DFT results

| Formula | Space group | Theory | Result |
|---|---|---|---|
| tetragonal B4 H16 Li1 Y1 | P-42m, #111 | rev-vdW-DF2 | calculated widest DOS gap near the Fermi level EF 5.497 eV; calculated energy separation between the highest filled and lowest empty states 5.497 eV |
| orthorhombic Co5 Mo1 Ti6 | Immm, #71 | PBEsol | a 4.190 angstrom; b-axis lattice constant 5.961 angstrom; c-axis lattice parameter 12.56 angstrom; volumetric mass density 7.175 g/cm^3; mean nearest-neighbour distance 2.537 angstrom; shortest nearest-neighbor distance 2.519 angstrom |